| Compound | Space group | System | Functional | Remark | Result |
|---|---|---|---|---|---|
| gas-phase abstraction Cu(iPr-amd) + Cl → Cu(CH3CH(CH2)NC(CH3)NCH(CH3)CH3) + HCl | - | iPr-amd: N,N'-diisopropylacetamidinate | r2SCAN-D4//ωB97X-D3(BJ) | the same calculation in ωB97M-V missed its lab check on transition metals' reaction enthalpies | ΔH<sub>rxn</sub> at 298 K -84.5 kJ mol⁻¹ |
| a shorted capacitor of polar (Pca21) ZrO2 (001) between Ti(0001) electrodes | - | 8 cation planes thick, hcp Ti strained to fit the film, abrupt single-domain model, polarization counted from cubic fluorite | PBEsol on r2SCAN+rVV10 geometries | the same calculation in r2SCAN+rVV10 missed its lab check; includes any change in the interface's bonding | n-type SBH difference between polarization states (away from minus toward the electrode) 0.05 eV |
| gaseous Al(vinyl)3 | - | name: trivinylaluminium | binary-encounter-Bethe (BEB) theory on Hartree-Fock orbitals with an ωB97M-V threshold | not checked against measurements | total cross section for ionization by electron impact at 10 eV 0.0366 Å²; total cross section for ionization by electron impact at 12 eV 1.08 Å²; total cross section for ionization by electron impact at 15 eV 3.17 Å²; total cross section for ionization by electron impact at 20 eV 6.98 Å²; total cross section for ionization by electron impact at 30 eV 12.5 Å²; total cross section for ionization by electron impact at 50 eV 16.8 Å² |
| low quartz (SiO<sub>2</sub>) | - | complex formed by Ga replacing Si and B replacing Si, charge -1, spin 1/2, about C1 symmetry, nucleus: O with 1 B at 1.44 Å and 1 Si at 1.60 Å, 2.3 Å from the atom with the most spin | DFT-HSE06 | - | smallest-magnitude principal value of the ¹⁷O hyperfine tensor -4.49 MHz; ¹⁷O HFC principal value A<sub>ii</sub> (second largest in magnitude) -4.98 MHz; principal component of A(¹⁷O) with the largest absolute value -42.4 MHz; A<sub>iso</sub>^core(¹⁷O) 10.0 MHz |
| amorphous InGaZnO<sub>4</sub> with 6.9 OH/nm² | - | reaction O-AlMe2* + H2O → O-AlMe(OH)* + CH4 (co-reactant's ligand exchange; following O-H* + AlMe3 → O-AlMe2* + CH4; the grafted Al is bonded to one O and one OH of the surface), A = 1.16 nm² per surface cell | transition-state theory on r2SCAN+rVV10 | this method missed its lab check on barriers; one patch of a glass that a learned potential made; other bonds change too; the barrier may be largely the molecule's release from another site | log10 k (s⁻¹) for barrier crossing from the adsorbed state, 400 °C 7.0 |
| an isolated pair of neutral Sb and Ir atoms | - | lowest electronic state found, head-on collision, by centre-of-mass energy | scalar-relativistic PBE0 | not checked against measurements | minimum approach distance at an energy of 1000 eV 0.756 Å; minimum approach distance at an energy of 3000 eV 0.557 Å |
| orthorhombic iridium(III) iodide (IrI3) | #70 | - | rev-vdW-DF2 | - | energy of a C2/m polymorph relative to this structure 0.002 eV/atom |
| MoF<sub>5</sub>/SiH<sub>3</sub>Cl thermal ALD of Mo<sub>3</sub>Si (MoF<sub>5</sub> dosed first) on Si-terminated Mo<sub>3</sub>Si(110) | - | doses: 10 Pa for 2 s then 100 Pa for 10 s, with 5 s purges | a mean-field microkinetic model on rev-vdW-DF2 (worse than guessing on published processes) | this model missed its lab check; growth from the precursor alone may be false; some by-products' volatility is assumed; saturation is unsure, as dense layers rebuild the surface; by-products leave only because the model's crowding weakens their binding; self-limited growth, off the film's composition; the amount may depend on the film's assumed reach | net Mo deposition per ALD cycle at 200 °C 8.8 atoms/nm²; net Si deposition per ALD cycle at 200 °C 18 atoms/nm²; net Mo deposition per ALD cycle at 300 °C 16 atoms/nm²; net Si deposition per ALD cycle at 300 °C 32 atoms/nm²; net Mo deposition per ALD cycle at 400 °C 21 atoms/nm²; net Si deposition per ALD cycle at 400 °C 42 atoms/nm² |
| gas-phase dissociative electron attachment e⁻ + Ru(allyl)Br(CO)3 → RuBr(CO)3 + allyl⁻ | - | - | ωB97M-V//ωB97X-D3(BJ) | not checked against measurements | minimum energy thermochemically required for the reaction at 0 K 2.05 eV |
| bare α-Al2O3(0001) | - | ordered monolayer of the phosphonic acid C11H25O3P (R-PO(OH)2 → RPO3H* + H*, R = undecyl, H* on a surface anion), 5.11 molecules per nm², 1 per cell | rev-vdW-DF2 | this kind of calculation missed its lab check; such tilts were far too large; protons moved, so the layer isn't quite the equation's product; includes a rearrangement of the surface | angle between the chain axis and the surface normal 32 ° |
| MoO<sub>2</sub>Cl* dissociation to MoOCl* + O* at the (110) surface of molybdenum | - | - | harmonic transition-state theory on RPBE//rev-vdW-DF2 | - | 200 °C forward rate constant, log10(k/s⁻¹) 9.6; 300 °C forward rate constant, log10(k/s⁻¹) 10.2; 400 °C forward rate constant, log10(k/s⁻¹) 10.6; log10 of the site-normalized backward rate constant in s⁻¹ at unit coverages, 300 °C 4.2 |
| amorphous InGaZnO_x (In/Ga/Zn molar ratio 4/2/3) | - | O atom (neighbours Ga at 1.79 Å (which has 4 O), Zn at 2.03 Å (4 O), In at 2.06 Å (5 O); 2.32 Å from the defect) at an O vacancy (charge +2; the missing O was bonded to 2 In, 1 Ga and 1 Zn; nearest metals Ga at 2.1 Å, In at 2.4 Å, In at 2.5 Å, Zn at 2.7 Å and In at 3.0 Å) | LAK on r2SCAN geometries | such values missed their lab check; a learned potential made the glass | C_Q(¹⁷O) 5.49 MHz; electric field gradient asymmetry parameter 0.68 |
| amorphous InGaZnO_x (In/Ga/Zn molar ratio 1/3/2) | - | In atom (bonded to 5 O at 2.08 to 2.24 Å), defect-free, melt-quenched sample 2 | DFT-r2SCAN | such values missed their lab check, which had only other elements; a learned potential made the glass | ¹¹⁵In quadrupolar coupling constant C_Q 331 MHz; electric field gradient asymmetry parameter 0.45 |
| H-terminated Si(001)-(2×1) except at the reaction site | - | reaction GeH4(g) → GeH3* + H* (dissociative adsorption) at the two atoms of one dimer (bare Si and bare Si), A = 2.36 nm² per surface cell | rev-vdW-DF2//r2SCAN+rVV10 | r2SCAN+rVV10 missed its lab check on barriers | activation barrier relative to the adsorbed state 0.35 eV; transition state energy with respect to the isolated reactants 0.03 eV; reverse reaction barrier 2.32 eV; maximum uphill energy along the reaction pathway, from any state to any later one 0.35 eV |
| gaseous ReI3⁻ | - | sextet, anion of: rhenium triiodide | ωB97X-D3(BJ) | - | centre-to-ligand Re–I distance 2.665 Å; smallest angle between two Re–I bonds at the same Re atom 119 °; maximum I-Re-I angle 121 ° |
| gaseous BCl3(NMe3) | - | name: trichloro(trimethylamine)boron | B2GP-PLYP-D3(BJ)//ωB97X-D3(BJ) | not checked against measurements; the ion is at best metastable | vertical electron detachment energy of the weakly bound anionic fragment complex 1.85 eV |
| fluorinated m-HfO<sub>2</sub>(-111), F areal density 18.3 × 10¹⁴ cm⁻² | - | reaction Hf(PMe3)* + PMe3(g) → Hf(PMe3)2* at a top Hf atom (originally bonded to already come out onto the surface, 6.3 Å from its site, and has 6 F), rebuilt surface structure, A<sub>cell</sub> = 1.31 nm² | ωB97M-V//r2SCAN+rVV10 | not checked against measurements; a state may be metastable; the surface has many rebuilt forms, and lower ones may exist; the surface is metastable, as it has a lower form | reaction energy of the ligand's uptake -1.42 eV |
| AlH<sub>2</sub>(CH<sub>2</sub>CHCH<sub>2</sub>) on the mixed aluminum/iridium-terminated IrAl (110) surface | - | - | detailed balance with unit sticking on optB88-vdW//rev-vdW-DF2 | the same calculation in rev-vdW-DF2 missed its lab check on binding energies; a bond is so stretched that an adsorbate may be little more than its pieces | log10(k<sub>des</sub>/s⁻¹) at 200 °C -19.9; log10(k<sub>des</sub>/s⁻¹) at 300 °C -13.5; log10(k<sub>des</sub>/s⁻¹) at 400 °C -9.0 |
| (010)-oriented β-Ga<sub>2</sub>O<sub>3</sub> with a hydroxylated surface, 5.8 terminal and 5.8 bridge-bonded OH per nm² | - | reaction O-H* + Zr(NMe2)4 → O-Zr(NMe2)3* + HNMe2 (first ligand exchange), A = 1.37 nm² per surface cell | rev-vdW-DF2//r2SCAN+rVV10 | r2SCAN+rVV10 missed its lab check on barriers; a barrierless path may exist; other bonds change too | E<sub>a</sub> from the start of the path 0.18 eV; transition state energy with respect to the isolated reactants -1.42 eV; energy barrier of the reverse surface reaction, from adsorbed products 0.89 eV; energetic span δE, max(E<sub>j</sub> − E<sub>i</sub>) with state j after state i, desorption included 0.84 eV |
| cobalt cluster (n = 4) on a monolayer WSe<sub>2</sub> support | - | lowest-energy isomer identified, without surface reaction | DFT-PBEsol | the same calculation in r2SCAN+rVV10 missed its lab check; rests on an intact structure that is metastable against reacting with the surface; a cluster changed between flat and heaped in this method; the flat form isn't level | cluster binding energy per atom vs. separated adatoms on the surface (positive = bound) 0.71 eV; single-atom removal energy, referenced to an isolated adatom on the surface 1.68 eV; formation energy per metal atom (reference: bulk metal) 2.40 eV; average binding energy per atom of the supported cluster, free-atom reference (positive = bound) 3.42 eV; fragmentation energy into adsorbed clusters of 2 and 2 atoms 0.88 eV |
| the gas-phase dissociation GeCl⁻ → Ge⁻ + Cl | - | - | ωB97M-V//ωB97X-D3(BJ) | not checked against measurements | 0 K dissociation energy 4.13 eV |
| surface step CHCHCHCHCH* + O* → CHCHCHCHC* + OH* on the (10-11) face of ruthenium | - | - | optB88-vdW//rev-vdW-DF2 | the same calculation in rev-vdW-DF2 missed its lab check | reaction barrier referenced to the separately adsorbed reactants 1.23 eV |
| scission of surface-bound CNC(CH3)(O)NC into surface-bound CH3C(O)NC and CN on Ni(111) | - | - | harmonic transition-state theory on optB88-vdW//rev-vdW-DF2 | the same calculation in rev-vdW-DF2 missed its lab check on barriers | 200 °C forward rate constant, log10(k/s⁻¹) 13.0; 300 °C forward rate constant, log10(k/s⁻¹) 13.0; 400 °C forward rate constant, log10(k/s⁻¹) 13.1; log10 of the site-normalized backward rate constant in s⁻¹ at unit coverages, 300 °C 5.4 |
| gas-phase reaction Hf(MeCp)2(CH3)2 + B(OH)(OSiH3)2 → Hf(OB(OSiH3)2)(MeCp)2(CH3) + CH4 | - | second reactant: a molecular model of boron's hydroxyl; surface modeled: silica | r2SCAN-D4//ωB97X-D3(BJ) | not checked against measurements | ΔH<sub>rxn</sub> at 298 K -198.5 kJ mol⁻¹ |
| the reaction SiHF2* → SiHF* + F* on Ir(111) | - | - | harmonic transition-state theory on rev-vdW-DF2 | this method missed its lab check on barriers | 200 °C forward rate constant, log10(k/s⁻¹) -1.0; 300 °C forward rate constant, log10(k/s⁻¹) 1.3; 400 °C forward rate constant, log10(k/s⁻¹) 2.9; log10 of the site-normalized backward rate constant in s⁻¹ at unit coverages, 300 °C 10.2 |
| isolated GaN(110) slab of 16 cation planes built from the B1 (Fm-3m) phase | - | zero adsorbate coverage | one-shot HSE06 on r2SCAN+rVV10 orbitals and geometries | not checked against measurements; the k-mesh can miss a band edge | energy from the valence band maximum to the vacuum level (average of both surfaces) 6.05 eV; depth of the conduction band minimum below the vacuum level, averaged over both faces 3.89 eV; theoretical bandgap (counting any surface states) 2.16 eV |
| L12 Al3Sc(111) / 7 atomic planes of Ti-terminated rock-salt TiN(111) / L12 Al3Sc(111) junction | - | bottom to top, 1:4:1 surface-cell matching, strain up to 2.3%, close-packed rows parallel, leads aligned | DFT-r2SCAN | this method missed its lab check; an idealized interface | W<sub>ad</sub> between TiN and the overlying Al<sub>3</sub>Sc 3.92 J/m² |
| gaseous Hf(SiH3)Cl3 | - | - | PBE0-D3(BJ) | - | molecular dipole moment 0.63 D; HOMO eigenvalue -7.77 eV; theoretical E<sub>LUMO</sub> − E<sub>HOMO</sub> 5.34 eV; zero-point vibrational energy (ZPVE) 71.6 kJ mol⁻¹; standard absolute molar entropy, 298 K 410 J/(mol K); harmonic IR peak position of the most intense band 836 cm-1 |
| Ir(NH<sub>2</sub>)<sub>2</sub>⁺ + NH<sub>2</sub> + 2e⁻ channel in electron ionization of gas-phase Ir(NH<sub>2</sub>)<sub>3</sub> | - | - | r2SCAN-D4//ωB97X-D3(BJ) | not checked against measurements; a ground state's spin is unsure | minimum energy thermochemically required for the reaction at 0 K 11.28 eV |
| gaseous MoF4Cl2⁻ | - | doublet, anion of: dichlorotetrafluoromolybdenum | ωB97X-D3(BJ) | - | shortest central atom–ligand distance d(Mo–F) 1.839 Å; maximum Mo–F distance (central atom to ligand) 1.892 Å; centre-to-ligand Mo–Cl distance 2.349 Å; Cl–Mo–Cl interatomic angle 180 °; Cl–Mo–F valence angle 90 °; smallest angle between two Mo–F bonds at the same Mo atom 90 ° |
| SiHF(a) → SiH(a) + F(a) on NiSi(111)-Ni/Si | - | - | rev-vdW-DF2 | the surface itself rearranges | length of the breaking F-Si bond in the transition state 1.74 Å; modulus of the imaginary harmonic frequency of the transition structure on a rigid slab 78 cm-1; net charge on the adsorbate at the saddle point (Bader partitioning) -0.13 e; ZPE difference between transition state and initial state -0.02 eV |
| amorphous Ga-Zn oxide (Ga:Zn = 2:1) | - | Ga atom (with a share of the trapped electrons; neighbours O at 1.88, 1.90 and 1.95 Å; nearest metal Ga at 2.40 Å; 2.98 Å from the defect) at an O vacancy holding one H (charge -1; as H on metal; the missing O was bonded to 3 Ga; nearest metals Ga at 1.9 Å, Ga at 1.9 Å, Ga at 2.3 Å, Zn at 3.2 Å and Ga at 3.3 Å) | DFT-r2SCAN | a learned potential made the glass; metals trap two of the electrons, and in HSE06 such forms are almost never as stable as charge +1 | additional s electron count in the atom's sphere compared with its defect-free value 0.08 |